First-principles data

In2STeSe [Cc]; r2SCAN-L; mixing enthalpy with respect to Imm2 In2STe2 and Imm2 In2SSe2: 4.120 meV atom⁻¹